DFT results

Compound & Space group & Case & Method & Remark & Conduction band minimum below the vacuum level [eV] \\
\hline
LaAuSn & F-43m & (110) surface, 4.9 Å film & r²SCAN+D3(BJ) & - & 2.94 \\
CaTlSbCl6 & P312 & (11-20) surface, 10.5 Å film & DFT-PBEsol & - & 3.77 \\
Hf2 S3 Se3 Zr1 & No. 157 & sheet, 3 layers & rVV10 & doubtful & 5.25 \\
Pt2SSe3 & - & neutral S-on-Pt antisite (next to 1 S and 5 Se) in a sheet, 24-atom cell & hybrid DFT (HSE06) & doubtful & 4.21 \\
Br6 Ca1 Sn2 & No. 12 & sheet, 1 layer & rVV10 & - & 4.10 \\
BaCaSn & - & (001) film, about 10 Å thick, with Mg for the outermost Ba & HISS & - & 2.88 \\
Ag2 As1 Se3 & No. 44 & (100) surface, 9.1 Å film & r²SCAN+SOC & - & 4.75 \\
As1 S4 Y1 & No. 2 & sheet, 2 layers & HSE12 & - & 4.49 \\